Computed values

## methyl-terminated amorphous SiO$_{2}$ with residual OH (2.8 Si-CH$_{3}$ and 1.4 OH per nm²), a model of SiOCH, reaction O-H* + SiH3(nBu) → O-SiH2(nBu)* + H2 (SiH3(nBu) = butylsilane), 1.45 nm² supercell, gas pressure 10 Pa
transition-state theory on optB88-vdW//r2SCAN+rVV10 results
remark: not checked against measurements; one patch of a glass that a learned potential made; the slab may have a lower form
log10 of the desorption rate constant of the gaseous product in s⁻¹ at 250 °C: 12.7

## amorphous HfO2 with 6.7 OH per nm², reaction C6H6N* + H2 → aniline + H* at a full inhibitor layer of aniline (bound by aniline + OH* → C6H6N* + H2O; 4.2 per nm²), 1.19 nm² cell, gas at 10 Pa
transition-state theory on optB88-vdW//r2SCAN+rVV10 results
remark: r2SCAN+rVV10 missed its lab check on layers' densities and losses; one patch of a glass that a learned potential made
log10 of the desorption rate constant of the gaseous product in s⁻¹ at 250 °C: 12.0

## amorphous Si$_{3}$N$_{4}$ film surface with NH$_{2}$ and NH site densities of 4.3 and 4.3 nm⁻², respectively, reaction N-H* + MoO2Cl2 → N-MoO2Cl* + HCl at a full inhibitor layer of benzenethiol (bound by PhSH + NH2* → C6H5S* + NH3; 3.4 per nm²), 1.16 nm² supercell, gas pressure 10 Pa
transition-state theory on r2SCAN+rVV10 results
remark: not checked against measurements; its edge-sharing tetrahedra may be unusually reactive; one patch of a glass that a learned potential made; the slab has a lower form; with estimated vibrations
log10 of the desorption rate constant of the gaseous product in s⁻¹ at 400 °C: 12.9
log10 of the reactive sticking coefficient at 400 °C: -10.4